Calculated properties

r2SCAN predicts that Sm$_3$AlS$_6$ (samarium aluminum sulfide) (Cmc2$_1$) has a maximum longitudinal piezoelectric constant e$_{33}$ of 0.08 C/m², a highest longitudinal piezoelectric charge constant of 1.5 pC/N, a g$_{33}$,max of 12.9 mV m/N, a maximum shear-mode piezoelectric charge coefficient of 3.7 pC/N, a hydrostatic piezoelectric coefficient d$_h$ of 1.3 pC/N and a largest squared coupling factor of the longitudinal thickness mode of 0.1 %.

r²SCANh gives Dy2MnPdO6 (P21/c) (remark: 4f levels left out) a theoretical band-gap energy of 1.96 eV.